Formula  Case  Theory  Remark  U_eff (q = +1) [eV]
an O vacancy near the interface of SiO2 on the polar faces of 4H-SiC (model 3)  3.8 Å into the amorphous SiO2 from interface 1, the Si face, (0001), of 4H-SiC against SiO2, at a site bonded to 2 Si  TASK  one site in one model; includes a wider rearrangement of the stack; the carrier is trapped on other atoms nearby; its rebonding leaves an atom further out short of a bond; not converged with the cell's size; the same calculation in HSE06 missed its lab check  -0.96